Q: What does optB86b-vdW on r2SCAN geometries give for solute Rh atoms in NiSi (Pnma) (chemical-potential range limited by precipitation of the pure elements or by vacancies forming spontaneously, without other compounds as competing phases) (remark: not checked against measurements)?
A: The equilibrium activation energy for diffusion by the interstitial mechanism, relative to its most stable site (Ni-rich limit) is 3.37 eV and the equilibrium activation energy for diffusion by the interstitial mechanism, relative to its most stable site (Si-rich limit) is 4.35 eV.

Task: estimate the RPBE on r2SCAN geometries result for solute Sn atoms in Mo3Si (Pm-3n) (chemical-potential range limited by precipitation of the pure elements or by vacancies forming spontaneously, without other compounds as competing phases) (remark: not checked against measurements).
Answer: equilibrium activation energy for diffusion by the interstitial mechanism, relative to its most stable site (Mo-rich limit) 9.71 eV and equilibrium activation energy for diffusion by the interstitial mechanism, relative to its most stable site (Si-rich limit) 8.48 eV

Q: What does RPBE on r2SCAN geometries give for dissolved Au in ZrC (Fm-3m) (rich limits set by the pure elements or spontaneous vacancies, ignoring other compounds) (remark: not checked against measurements)?
A: The equilibrium activation energy for diffusion by the interstitial mechanism, relative to its most stable site (Zr-rich limit) is 6.83 eV and the equilibrium activation energy for diffusion by the interstitial mechanism, relative to its most stable site (C-rich limit) is 5.95 eV.

Task: estimate the RPBE on r2SCAN geometries result for dissolved Mo in Ta4N5 (I4/m) (rich limits set by the pure elements or spontaneous vacancies, ignoring other compounds) (remark: not checked against measurements).
Answer: equilibrium activation energy for diffusion by the interstitial mechanism, relative to its most stable site (Ta-rich limit) 5.24 eV and equilibrium activation energy for diffusion by the interstitial mechanism, relative to its most stable site (N-rich limit) 7.01 eV

Q: What does PBEsol on r2SCAN geometries give for dissolved Ir in WC (P-6m2) (rich limits set by the pure elements or spontaneous vacancies, ignoring other compounds) (remark: not checked against measurements)?
A: The equilibrium activation energy for diffusion by the interstitial mechanism, relative to its most stable site (W-rich limit) is 10.37 eV and the equilibrium activation energy for diffusion by the interstitial mechanism, relative to its most stable site (C-rich limit) is 10.86 eV.

Q: What does PBEsol on r2SCAN geometries give for solute Cr atoms in Nb (Im-3m) (remark: the same calculation in r2SCAN missed its lab check)?
A: The activation energy for interstitial diffusion at equilibrium, referenced to the most stable site is 2.70 eV.

Task: estimate the r²SCAN result for dissolved Ni in MoP (P-6m2) (rich limits set by the pure elements or spontaneous vacancies, ignoring other compounds) (remark: not checked against measurements).
Answer: equilibrium activation energy for diffusion by the interstitial mechanism, relative to its most stable site (Mo-rich limit) 2.90 eV and equilibrium activation energy for diffusion by the interstitial mechanism, relative to its most stable site (P-rich limit) 3.93 eV

Q: What does r²SCAN give for solute Re atoms in CMo2 (Pbcn) (chemical-potential range limited by precipitation of the pure elements or by vacancies forming spontaneously, without other compounds as competing phases) (remark: not checked against measurements)?
A: The equilibrium activation energy for diffusion by the interstitial mechanism, relative to its most stable site (Mo-rich limit) is 6.21 eV and the equilibrium activation energy for diffusion by the interstitial mechanism, relative to its most stable site (C-rich limit) is 6.47 eV.

Task: estimate the RPBE on r2SCAN geometries result for solute Be atoms in NZr (Fm-3m) (chemical-potential range limited by precipitation of the pure elements or by vacancies forming spontaneously, without other compounds as competing phases) (remark: not checked against measurements).
Answer: equilibrium activation energy for diffusion by the interstitial mechanism, relative to its most stable site (Zr-rich limit) 4.21 eV and equilibrium activation energy for diffusion by the interstitial mechanism, relative to its most stable site (N-rich limit) 5.34 eV

Q: What does optB86b-vdW on r2SCAN geometries give for solute Ir atoms in RuSi (Pm-3m) (chemical-potential range limited by precipitation of the pure elements or by vacancies forming spontaneously, without other compounds as competing phases) (remark: not checked against measurements)?
A: The equilibrium activation energy for diffusion by the interstitial mechanism, relative to its most stable site (Ru-rich limit) is 7.76 eV and the equilibrium activation energy for diffusion by the interstitial mechanism, relative to its most stable site (Si-rich limit) is 8.36 eV.

Q: What does PBEsol on r2SCAN geometries give for dissolved Mo in TiSi2 (Cmcm) (rich limits set by the pure elements or spontaneous vacancies, ignoring other compounds) (remark: not checked against measurements)?
A: The equilibrium activation energy for diffusion by the interstitial mechanism, relative to its most stable site (Ti-rich limit) is 5.46 eV and the equilibrium activation energy for diffusion by the interstitial mechanism, relative to its most stable site (Si-rich limit) is 6.73 eV.

Q: What does PBEsol on r2SCAN geometries give for dissolved In in MoSi2 (I4/mmm) (rich limits set by the pure elements or spontaneous vacancies, ignoring other compounds) (remark: not checked against measurements; may not be converged with the cell's size; a lower, disordered structure isn't counted; this route is in doubt)?
A: The equilibrium activation energy for diffusion by the interstitial mechanism, relative to its most stable site (Mo-rich limit) is 7.72 eV and the equilibrium activation energy for diffusion by the interstitial mechanism, relative to its most stable site (Si-rich limit) is 6.82 eV.

Q: What does PBEsol on r2SCAN geometries give for solute Fe atoms in NV (P-6m2) (chemical-potential range limited by precipitation of the pure elements or by vacancies forming spontaneously, without other compounds as competing phases) (remark: not checked against measurements)?
A: The equilibrium activation energy for diffusion by the interstitial mechanism, relative to its most stable site (V-rich limit) is 6.93 eV and the equilibrium activation energy for diffusion by the interstitial mechanism, relative to its most stable site (N-rich limit) is 9.69 eV.

Task: estimate the optB86b-vdW on r2SCAN geometries result for solute Be atoms in NTi (Fm-3m) (chemical-potential range limited by precipitation of the pure elements or by vacancies forming spontaneously, without other compounds as competing phases) (remark: not checked against measurements).
Answer: equilibrium activation energy for diffusion by the interstitial mechanism, relative to its most stable site (Ti-rich limit) 3.93 eV and equilibrium activation energy for diffusion by the interstitial mechanism, relative to its most stable site (N-rich limit) 6.45 eV

Q: What does optB86b-vdW on r2SCAN geometries give for solute Be atoms in NNb (P-6m2) (chemical-potential range limited by precipitation of the pure elements or by vacancies forming spontaneously, without other compounds as competing phases) (remark: not checked against measurements)?
A: The equilibrium activation energy for diffusion by the interstitial mechanism, relative to its most stable site (Nb-rich limit) is 4.77 eV and the equilibrium activation energy for diffusion by the interstitial mechanism, relative to its most stable site (N-rich limit) is 6.16 eV.

Q: What does optB86b-vdW on r2SCAN geometries give for solute Sb atoms in CHf (Fm-3m) (chemical-potential range limited by precipitation of the pure elements or by vacancies forming spontaneously, without other compounds as competing phases) (remark: not checked against measurements)?
A: The equilibrium activation energy for diffusion by the interstitial mechanism, relative to its most stable site (Hf-rich limit) is 9.49 eV and the equilibrium activation energy for diffusion by the interstitial mechanism, relative to its most stable site (C-rich limit) is 9.41 eV.